Zn₂SnO₄ (P₄₁₂₂) with 12.5% of the Zn sites occupied by Ti (3.1×10²¹ cm⁻³), periodic supercell, dopant charge state q = 0, site next to 6 O, undoped r2SCAN cell parameters, SOC not included by r²SCAN (remark: not checked against measurements) → change in CBM energy due to doping, with the host atom cores as reference -0.015 eV, spectral weight retained by the conduction band edge 95 %, percentage contribution of titanium to the conduction band minimum (CBM) 1.9 %, CB edge exchange splitting (minority spin minus majority spin) 0.030 eV
Ge-site-doped SiGe (F-43m) with 7.3×10²⁰ Mn atoms per cm³ (3.12% of that sublattice), ordered alloy, neutral dopants in a periodic supercell, undoped r2SCAN lattice parameters, without SOC by HSE06 on r2SCAN geometries (remark: not checked against measurements) → change in CBM energy due to doping, with the host atom cores as reference 0.041 eV, spectral weight retained by the conduction band edge 91 %, percentage contribution of manganese to the conduction band minimum (CBM) 6.6 %, CB edge exchange splitting (minority spin minus majority spin) -0.103 eV
Ge (Fd-3m) with Mn on 1.56% of the Ge sites (6.8×10²⁰ cm⁻³), periodic array of neutral dopants, at the undoped r2SCAN lattice, no spin-orbit coupling, conduction band edge taken at L by HSE06 on r2SCAN geometries (remark: not checked against measurements; its carriers are neither clearly free nor bound) → change in CBM energy due to doping, with the host atom cores as reference 0.077 eV, spectral weight retained by the conduction band edge 90 %, percentage contribution of manganese to the conduction band minimum (CBM) 0.5 %
Ge-site-doped SiGe (F-43m) with 3.7×10²⁰ Mn atoms per cm³ (1.56% of that sublattice), ordered alloy, neutral dopants in a periodic supercell, undoped r2SCAN lattice parameters, without SOC by r²SCAN (remark: not checked against measurements; its carriers are neither clearly free nor bound) → change in CBM energy due to doping, with the host atom cores as reference 0.010 eV, spectral weight retained by the conduction band edge 89 %, percentage contribution of manganese to the conduction band minimum (CBM) 10 %, CB edge exchange splitting (minority spin minus majority spin) -0.079 eV
N_Se-substituted γ-InSe (R3m) at an N fraction of 2% on the Se site, 3.4×10²⁰ cm⁻³, bulk, neutral dopants in a periodic supercell, site with 3 In neighbors below the layer midplane (along z), pristine r2SCAN+rVV10 lattice constants, 3m site symmetry, SOC neglected by TASK on r2SCAN+rVV10 geometries (remark: not checked against measurements; another form is close in energy, and other methods may prefer it; its carriers are neither clearly free nor bound) → change in CBM energy due to doping, with the host atom cores as reference -0.033 eV, spectral weight retained by the conduction band edge 98 %, percentage contribution of nitrogen to the conduction band minimum (CBM) 0.9 %, CB edge exchange splitting (minority spin minus majority spin) 0.014 eV
heavily magnesium-doped BP (F-43m, 1.3×10²¹ dopant atoms/cm³ on 3.12% of the boron sites), periodic dopants in the neutral charge state, lattice vectors of the r2SCAN-relaxed undoped host, spin-orbit effects omitted by LAK on r2SCAN geometries (remark: not checked against measurements; its carriers are neither clearly free nor bound) → change in CBM energy due to doping, with the host atom cores as reference 0.086 eV, spectral weight retained by the conduction band edge 93 %, percentage contribution of magnesium to the conduction band minimum (CBM) 0.7 %
hexagonal WSe₂ (2H, P63/mmc) with 12.5% Ti occupancy of the W site (2.0×10²¹ Ti atoms/cm³), neutral dopants periodically arranged in the layered bulk, cell fixed to the undoped r2SCAN+rVV10 one, spin-orbit interaction omitted by HSE06 on r2SCAN+rVV10 geometries (remark: not checked against measurements) → change in CBM energy due to doping, with the host atom cores as reference 0.138 eV, spectral weight retained by the conduction band edge 94 %, percentage contribution of titanium to the conduction band minimum (CBM) 5.3 %
heavily magnesium-doped 3C-SiC (F-43m, doping concentration 3.0×10²¹ cm⁻³, 6.25% Si-site substitution), periodic dopants in the neutral charge state, lattice vectors of the r2SCAN-relaxed undoped host, spin-orbit effects omitted by LAK on r2SCAN geometries (remark: not checked against measurements; its carriers are neither clearly free nor bound) → change in CBM energy due to doping, with the host atom cores as reference 0.186 eV, spectral weight retained by the conduction band edge 97 %, percentage contribution of magnesium to the conduction band minimum (CBM) 1.7 %, CB edge exchange splitting (minority spin minus majority spin) -0.007 eV
2H-phase WS₂ (P63/mmc) with 2.08% Si-for-S substitution (dopant concentration 7.7×10²⁰ cm⁻³), neutral dopants periodically arranged in the layered bulk, cell fixed to the undoped r2SCAN+rVV10 one, spin-orbit interaction omitted by LAK on r2SCAN+rVV10 geometries (remark: not checked against measurements) → change in CBM energy due to doping, with the host atom cores as reference 0.020 eV, spectral weight retained by the conduction band edge 96 %, percentage contribution of silicon to the conduction band minimum (CBM) 0.2 %
bulk AlN (P63mc) in which arsenic occupies 2.78% of the nitrogen positions (impurity density 1.3×10²¹ cm⁻³), periodic dopants in the neutral charge state, lattice vectors of the r2SCAN-relaxed undoped host, spin-orbit effects omitted by HSE06 on r2SCAN geometries (remark: not checked against measurements) → change in CBM energy due to doping, with the host atom cores as reference -0.025 eV, spectral weight retained by the conduction band edge 90 %, percentage contribution of arsenic to the conduction band minimum (CBM) 0.8 %
2H-phase MoTe₂ (P63/mmc) with 4.17% Zr-for-Mo substitution (dopant concentration 5.4×10²⁰ cm⁻³), bulk, neutral dopants in a periodic supercell, pristine r2SCAN+rVV10 lattice constants, C2v site symmetry, SOC neglected by r2SCAN on r2SCAN+rVV10 geometries (remark: not checked against measurements; another form is close in energy, and other methods may prefer it; its carriers are neither clearly free nor bound) → change in CBM energy due to doping, with the host atom cores as reference 0.029 eV, spectral weight retained by the conduction band edge 92 %, percentage contribution of zirconium to the conduction band minimum (CBM) 0.7 %, CB edge exchange splitting (minority spin minus majority spin) 0.060 eV
2H-MoS2 (P63/mmc) with Sn on 4.17% of the Mo sites (7.7×10²⁰ cm⁻³), bulk layered crystal, periodic array of neutral dopants, at the undoped r2SCAN+rVV10 lattice, site symmetry mm2, no spin-orbit coupling by HSE06 on r2SCAN+rVV10 geometries (remark: not checked against measurements; another form is close in energy, and other methods may prefer it) → change in CBM energy due to doping, with the host atom cores as reference -0.011 eV, spectral weight retained by the conduction band edge 83 %, percentage contribution of tin to the conduction band minimum (CBM) 1.1 %, CB edge exchange splitting (minority spin minus majority spin) 0.100 eV